DFT results

r2SCAN+rVV10 predicts that cubic TaN (100) deposited on hexagonal BN (0001), fit 2 (remark: this method failed a lab check: work of separation) has an ideal work of separation (W_sep) of 0.511 J m-2. r2SCAN+rVV10 gives SrAgP (10-10) deposited on Si (110), fit 3 an ideal work of separation (W_sep) of 1.41 J m-2, a shortest interfacial contact distance of 2.26 Å and an interface dipole potential of -1.66 eV. r2SCAN+rVV10 gives BeTe (100) deposited on BaO (100), fit 2 an ideal work of separation (W_sep) of 1.71 J m-2, a shortest interfacial contact distance of 1.51 Å and an interface dipole potential of 4.19 eV. r2SCAN+rVV10 gives BeSe (110) deposited on SnO (001) an ideal work of separation (W_sep) of 0.181 J m-2, a shortest interfacial contact distance of 3.91 Å and an interface dipole potential of -0.0871 eV. r2SCAN+rVV10 gives Bi2O3 (010) deposited on SnO2 (101) an ideal work of separation (W_sep) of 1.08 J m-2, a shortest interfacial contact distance of 1.97 Å and an interface dipole potential of -1.28 eV. r2SCAN+rVV10 predicts that P42/nmc HfO2(100) on F-43m BN(110) has an ideal work of separation (W_sep) of 2.60 J m-2, a shortest interfacial contact distance of 1.53 Å and an interface dipole potential of -2.55 eV. r2SCAN+rVV10 predicts that cubic SrZrO3 (100) deposited on Bi2OS2 (001) has an ideal work of separation (W_sep) of 1.00 J m-2, a shortest interfacial contact distance of 2.84 Å and an interface dipole potential of -0.269 eV. r2SCAN+rVV10 gives TiC (100) deposited on Cu2HgSiS4 (010) (remark: this method failed a lab check: work of separation) an ideal work of separation (W_sep) of 0.868 J m-2. r2SCAN+rVV10 gives GaAs (110) deposited on cubic SrZrO3 (110) an ideal work of separation (W_sep) of 1.41 J m-2, a shortest interfacial contact distance of 1.93 Å and an interface dipole potential of 1.49 eV. r2SCAN+rVV10 gives MgTi2O5 (001) deposited on ZrS2 (0001) an ideal work of separation (W_sep) of 0.310 J m-2, a shortest interfacial contact distance of 2.88 Å and an interface dipole potential of -0.220 eV. r2SCAN+rVV10 predicts that Na (111) deposited on Ag (111) has an ideal work of separation (W_sep) of 1.09 J m-2, a shortest interfacial contact distance of 2.89 Å and a work function difference (Na minus Ag) of -1.84 eV. r2SCAN+rVV10 predicts that Ca (110) deposited on CoAl2O4 (110) (remark: this method failed a lab check: work of separation) has an ideal work of separation (W_sep) of 2.28 J m-2. r2SCAN+rVV10 gives TaSi2 (0001) deposited on ZrS2 (0001) (remark: this method failed a lab check: work of separation) an ideal work of separation (W_sep) of 0.966 J m-2. r2SCAN+rVV10 gives rhombohedral InSe (0001) deposited on Pr2O2Te (101) an ideal work of separation (W_sep) of 0.374 J m-2, a shortest interfacial contact distance of 3.25 Å and an interface dipole potential of 0.880 eV. r2SCAN+rVV10 gives cubic PbTiO3 (110) deposited on InGaO3 (11-20) an ideal work of separation (W_sep) of 1.36 J m-2, a shortest interfacial contact distance of 1.94 Å and an interface dipole potential of 0.0323 eV. r2SCAN+rVV10 predicts that PtCoO2 (01-12) deposited on orthorhombic BaTiO3 (010) (remark: this method failed a lab check: work of separation) has an ideal work of separation (W_sep) of 0.898 J m-2.